Q: What does GGA-PBEsol give for Nb3Al (P4/mmm)?
A: The density of states within about 0.2 eV of the Fermi level is 0.673 states/eV per atom.

Task: estimate the rSCAN result for CsMg2Pb2As3 (Pmmm).
Answer: density of states within about 0.2 eV of the Fermi level 0.107 states/eV per atom